First-principles data

Task: estimate the r2SCAN result for SrZnS2 (Pmn21).
Answer: formation enthalpy -1.68 eV per atom

Task: estimate the revTPSS result for TaMn3Co4 (I4/mmm).
Answer: formation enthalpy -0.09 eV per atom

Task: estimate the r2SCAN result for BSc (Pmmm).
Answer: theoretical density 3.39 g/cm^3, E_compound − E_competing phases 84 meV/atom, crystal binding energy relative to isolated atoms 5.70 eV per atom and DOS(EF) 0.37 per eV per atom

Task: estimate the r2SCAN result for Ni3AlSn (P-3m1).
Answer: theoretical density 7.89 g/cm^3, E_compound − E_competing phases 29 meV/atom, crystal binding energy relative to isolated atoms 4.53 eV per atom and DOS(EF) 0.49 per eV per atom